Q: What does PET-OMAD-S (machine-learned potential) give for the (010) surface of YSc2In2N5 (space group Immm) (9.3 Å film)?
A: The surface energy σ is 0.96 J/m^2.